r2SCAN gives the Y_{Hf}–La_{Hf} pair in ordered Hf0.5Zr0.5O2 (Pc) (an ordered alloy, in its lowest form at each charge) (remark: the pair may not be bound; not checked against measurements) a lowest of the three principal elastic dipole components, charge -2, Fermi level pinned to the VBM (positive = lattice dilation) of 23.1 eV, a P_2 (principal elastic dipole components ordered P_1 ≤ P_2 ≤ P_3, positive = expansive), q = -2, E_F = E_VBM of 34.6 eV and a largest principal elastic dipole component, q = -2, Fermi level referenced to and set at the VBM (positive sign for lattice dilation) of 37.2 eV.

HSEsol predicts that the F_{O}–B_{Si} pair in zircon-type HfO4Si (in its lowest form at each charge) (remark: the pair may not be bound; not checked against measurements) has a lowest of the three principal elastic dipole components, charge -2, Fermi level pinned to the VBM (positive = lattice dilation) of -3.2 eV, a P_2 (principal elastic dipole components ordered P_1 ≤ P_2 ≤ P_3, positive = expansive), q = -2, E_F = E_VBM of 0.0 eV and a largest principal elastic dipole component, q = -2, Fermi level referenced to and set at the VBM (positive sign for lattice dilation) of 6.5 eV.